Compound; Space group; Case; Functional; Result; experimental value
CuMgAlSe₃; #8; -; SG4; formation energy -0.73 eV per atom; -
CaMn2O3; Cmmm; -; BEEF-vdW; "DOS within ~0.2 eV of E_F 0.401 states/eV per atom; near-E_F spin polarization -31.24 %; maximum local spin moment 3.399 μ_B"; -
In₅BP₅Sb; #25; -; SOGGA; formation energy 0.07 eV per atom; -
RuFe₂AlC; #123; spins up-up-down; PBEsol; net magnetic moment μ 0.09 μ_B/atom; -
Al5Sb3Se3; Pmm2; +1.6% uniaxial strain along [010]; HSE06; "maximum distance from Se to its first-shell neighbors 2.513 Å; average lateral strain -0.340 %"; -
Cd₂PbSe₂Te; #156; -; r2SCAN; theoretical min. direct gap 1.208 eV; -
K₂AlH₅; #123; -; r2SCAN; V/N 15.3 Å^3/atom; -
Cr₄SnS₈; #216; spins up-up-down-down; WC; "maximum local spin moment 2.467 μ_B; total energy with respect to the solution started from parallel spins 12.42 meV per Cr atom"; -
HgGaC₄N₄S₄; #82; -; vdW-DF-C09; theoretical VBM–CBM gap 0.00 eV; -
PbCdSn2Se4; Imma; -; PET-MAD-S 1.6 (machine-learned potential); formation energy -0.52 eV per atom; -
MnIn; #123; -; r2SCAN+SOC; "DOS within ~0.2 eV of E_F 0.617 states/eV per atom; maximum local spin moment 3.816 μ_B; magnitude of the largest atomic orbital magnetic moment 0.011 μ_B"; -
coesite (SiO2); C2/c; +1% biaxial strain in the (100) plane; r2SCAN; "a 7.138 Å; cell parameter along the b axis 12.53 Å; unit-cell parameter c 7.208 Å; mass density 2.855 g/cm^3; mean nearest-neighbour (NN) spacing 1.615 Å; min. Si–1NN distance 1.607 Å"; "SiO2 (coesite, C2/c): a = 7.143, c = 12.36 Å (296 K, monoclinic setting with gamma = 120 deg, X-ray diffraction, on the paper's own axes); unstrained SiO2 (α tridymite, C2/c): density = 2270 kg/m³"